Ti4Ta3Hg2B12 [R-3m] / r2SCAN meta-GGA / magnetic moment per atom: 0.00 μB/atom